monoclinic magnesium cadmium zinc oxide (Mg2CdZnO4) (space group Cm) / MACE-MPA-0 (machine-learned potential) / G_Hill: 31.46 GPa / isotropic Young's modulus in the Voigt–Reuss–Hill (VRH) scheme: 85.45 GPa / VRH Poisson's ratio: 0.358 / longitudinal sound speed in the polycrystalline material: 5.608 km s⁻¹ / transverse wave speed c_T in a polycrystalline solid: 2.637 km s⁻¹ / Debye temperature from elastic constants: 372.8 K
orthorhombic ZnGeCSe (space group I2_12_12_1) / SevenNet-l3i5 (machine-learned potential) / G_Hill: 38.62 GPa / isotropic Young's modulus in the Voigt–Reuss–Hill (VRH) scheme: 100.0 GPa